{"formula": "CH(ads) on θ-phase CuAl2(001), Al termination", "case": "1.46 nm² cell", "xc": "rev-vdW-DF2", "remark": "not checked against measurements; the surface itself rearranges", "average formation energy per adsorbate at a coverage of 2.7 nm⁻², relative to gas-phase CH4 and H2 [eV]": 0.64, "average formation energy per adsorbate at a coverage of 5.5 nm⁻², relative to gas-phase CH4 and H2 [eV]": 0.61, "average formation energy per adsorbate at a coverage of 6.2 nm⁻², relative to gas-phase CH4 and H2 [eV]": 0.73, "average formation energy per adsorbate at a coverage of 6.8 nm⁻², relative to gas-phase CH4 and H2 [eV]": 0.80, "average formation energy per adsorbate at a coverage of 8.2 nm⁻², relative to gas-phase CH4 and H2 [eV]": 0.93, "average formation energy per adsorbate at a coverage of 8.9 nm⁻², relative to gas-phase CH4 and H2 [eV]": 1.00}